Simulation summary

amorphous InGaZnO4 of low density (5.53 g/cm³), O atom (bonded to 1 In, 1 Ga and 2 Zn; 3.01 Å from the defect) at interstitial H (charge -1; as H on metal; nearest metals Zn at 1.7 Å, Zn at 1.9 Å, Zn at 2.1 Å, Ga at 2.7 Å and Zn at 2.7 Å) by HSE06 on r2SCAN geometries (remark: such values missed their lab check; a learned potential made the glass; usually not the lowest form at this charge) => ¹⁷O quadrupolar coupling constant C_Q 3.55 MHz